Calculated properties

- Lu₃ScSb₄ [Pm3̄m], +3% strain along [111], no Poisson relaxation: PET-OMAD-S+D3(BJ) (machine-learned potential) energy difference ΔE with respect to the unstrained lattice 3.978 meV per atom, tension-positive uniaxial stress 1.663 GPa
- Ti2PtSe6 [C2/m], at 6 GPa: vdW-DF-C09 calculated bandgap energy 0.0 eV
- Mg₃Ni₂PdGa₃ [P6̄], uniaxial strain ε = +2% along [112̄0]: r2SCAN cell parameter a 7.186 Å, c-axis lattice parameter 2.989 Å, mass density 6.207 g/cc, average nearest-neighbor distance 2.586 Å, minimum distance from Ga to its nearest neighbors 2.506 Å, longest Ga bond length in the first coordination shell 2.996 Å
- Ga₆NPAs₄ [Pm]: MACE-MPA-0 (machine-learned potential) formation enthalpy -0.3 eV per atom
- Nb₂Co₂SiGe [P4̄m2], uniaxial strain ε = +2.4% along [001]: HSE06 calculated bandgap energy 1.6 eV
- 15R-SiC [R3m], +0.75% shear strain between [11-20] and [1-100]: r2SCAN hole effective mass mh* harmonically averaged over directions 0.595 m₀, energy difference ΔE with respect to the unstrained lattice 0.379 meV per atom, stress in shear 1.568 GPa [measured: SiC (6H, P63mc): hole mass = 1 m_e (p-type, Hall measurements)]
- HfSn₂ [Cmcm]: MS2 reflectivity at 589 nm 58.57 %, n at 589 nm 4.083, extinction coefficient k at 589 nm 3.685, n at 193 nm 0.970, extinction coefficient k at 193 nm 2.841
- Cs₂TlCl₅ [I4mm], uniaxial strain ε = -1.5% along [110]: PBEsol conduction-band effective mass 0.59 m₀
- Ga₅B₃N₇Sb [P3m1]: TM D(E) averaged from about 0.4 eV below to about 0.4 eV above EF 0.065 states/eV per atom
- ZrTi₅S₈ [Cmmm]: r2SCAN volume 17 Å^3/atom
- Nb₂NiSb [P2₁/m]: PET-OMat-S (machine-learned potential) bulk modulus 160 GPa
- LiNbRhTl [F-43m]: MACE-MPA-0 (machine-learned potential) longitudinal wave velocity of the polycrystalline aggregate 4.851 km s⁻¹, speed of sound (shear waves, polycrystal) 2.507 km s⁻¹, θD from the mean sound velocity 329.8 K
- Pd₃In [Pm3̄m], uniaxial strain ε = +0.8% along [111]: HSE06 D(E) averaged from about 0.2 eV below to about 0.2 eV above EF 0.417 states/eV per atom, mean carrier speed at the Fermi energy 6.489 10⁵ m/s
- β-MoSi2 [P6222], +1.6% biaxial strain in the (10-10) plane, other dimensions held: HSE06 calculated bandgap energy 0.6 eV
- Cu2HgGeSe3Te [Aem2]: PET-MAD-S 1.6 (machine-learned potential) bulk modulus 56 GPa
- CaMgMo2N6 [P1]: PET-OMAD-S (machine-learned potential) formation enthalpy -0.6 eV per atom